Computed values

formula; symmetry; case; method; calculated Eg [eV]
WMoSeSTe2; P3m1; -0.8% uniaxial strain along [11-20]; HSE06; 0.97